With rev-vdW-DF2, we obtain for the reaction cyclo[CCHCHCHCHCH]* → cyclo[CCCHCHCHCH]* + H* on Ru/Si-terminated CsCl-type RuSi(110) precovered with 12.3 Si per nm² (surface cell area 0.97 nm²) (remark: this method missed its lab check on clean surfaces' barriers; the barrier may be too high, as the path starts above the reactants' lowest state; the surface itself rearranges) an Ea,rev (from separately adsorbed products) of 1.20 eV and an ETS(covered) − ETS(clean), both relative to the gas phase of 0.02 eV.

With r2SCAN+rVV10//rev-vdW-DF2, we obtain for the elementary step CNH* → CN* + H* on the Si-precovered (15.3 per nm²) Si-terminated IrSi(011) surface, axes b < a < c (surface cell area 1.57 nm²) (remark: the same calculation in rev-vdW-DF2 missed its lab check on clean surfaces' barriers; the surface itself rearranges; the barrier may be far too high, as the path may not begin at the reactant's lowest pose; the layer is metastable) an Ea,rev (from separately adsorbed products) of 1.64 eV.